Calculated properties

Formula	Symmetry	Case	Theory	Remark	Result
bare monoclinic HfO2(-111)	-	band of the Hf-F stretch of F bonded to Hf and Mo (mixed with the symmetric Mo-F stretch of F bonded to Hf and Mo; the highest in wavenumber of 3 such; one mode per cell) at the reacting site after the step MoF6 → MoF5* + F*, 1.3 nm² cell	r2SCAN+rVV10	other bonds also changed, which the equation doesn't show; the product may have lower forms	avg. bond length (stretching bonds) 2.107 Å; bond-parallel Cartesian force constant k<sub>∥</sub> between the two bonded atoms 6.0 eV/Å²; portion of the band attributable to the stated motion 30 %
Zr<sub>3</sub>Al	Pm-3m	Zr randomly substituted for Al, 23% of Al sites, equivalent to 5.8 per 100 total lattice sites	DFT-PBEsol	-	electronic density of states at the Fermi energy, N(E<sub>F</sub>) 1.0 states/(eV atom)
m-HfO<sub>2</sub>(001) on a-SiO<sub>2</sub>	-	Hf atom (bonded to 4 O at 1.95 to 2.24 Å and 1 Hf at 3.16 Å; 1.7 Å from the defect's centre; 1.0 Å into the monoclinic HfO2 from the interface) at an O vacancy (charge -1; spin moment 1 μB; 0.8 Å into the monoclinic HfO2 from the interface) in a stack	DFT-HSE06	one small model of the interface	ground-state IAO charge of Hf 1.17 e
gaseous Cr(C6H6)(CO)3	-	name: (benzene)tricarbonylchromium	binary-encounter-Bethe (BEB) theory on Hartree-Fock orbitals with an ωB97M-V threshold	not checked against measurements; its ionization threshold is unsure	k<sub>ion</sub> (Maxwellian electrons, k<sub>BT</sub> = 2 eV) 1e-15 m³/s; k<sub>ion</sub> (Maxwellian electrons, k<sub>BT</sub> = 3 eV) 5.5e-15 m³/s; k<sub>ion</sub> (Maxwellian electrons, k<sub>BT</sub> = 5 eV) 2.9e-14 m³/s; k<sub>ion</sub> (Maxwellian electrons, k<sub>BT</sub> = 10 eV) 1.5e-13 m³/s
hydroxylated α-Al<sub>2</sub>O<sub>3</sub>(0001) substrate with 5.1 × 10¹⁴ terminal and 5.1 × 10¹⁴ bridging OH groups per cm²	-	C atom (bonded to H and 2 C) of intact adsorbed acetylacetone (enol), surface coverage 0.73 nm⁻²	HSE06 ΔSCF on r2SCAN+rVV10 geometries	not checked against measurements; a bond of the surface opens	C 1s core-level shift (CLS) referenced to the C with H and 2 C as bonded neighbors in an isolated Hacac molecule 0.82 eV
the reaction SiH3CH3* → CH3* + SiH3* on Si-terminated NbSi2(10-12) precovered with 7.8 CH3O per nm²	-	1.53 nm² cell	optB88-vdW//rev-vdW-DF2	the same calculation in rev-vdW-DF2 missed its lab check on clean surfaces' barriers; the surface itself rearranges; an adsorbed state may be short-lived; the layer rearranges into a higher form than its reference, and a lower one may exist; only an estimate, as no saddle converged	E<sub>a</sub> from the adsorbed reactant 2.47 eV
4H-SiC(1-100)/SiO<sub>2</sub> interface structure	-	C atom (bonded to 4 Si at 1.84 to 1.91 Å; 3.2 Å from the defect's centre; 1.9 Å into the 4H-SiC from the interface) at a C vacancy (charge -2; 3.7 Å into the 4H-SiC from the interface) in a stack	HSE06 ΔSCF	atoms' shifts narrowly missed their lab check; one small model of the interface	C 1s core-level shift relative to the same atom in the defect-free structure -1.13 eV
gas-phase conversion of SiF<sub>4</sub> to SiF<sub>3</sub>N(CH<sub>3</sub>)<sub>2</sub> via protonolysis by HN(CH<sub>3</sub>)<sub>2</sub> with release of HF	-	-	transition-state theory with Eckart tunneling on ωB97M-V//ωB97X-D3(BJ)	this method missed its lab check on rates	log10 of the reaction efficiency k/k<sub>coll</sub> at 100 °C in the high-pressure limit -16.5; log10 of the reaction efficiency k/k<sub>coll</sub> at 200 °C in the high-pressure limit -14.1; log10 of the reaction efficiency k/k<sub>coll</sub> at 300 °C in the high-pressure limit -12.4; log10 of the reaction efficiency k/k<sub>coll</sub> at 400 °C in the high-pressure limit -11.3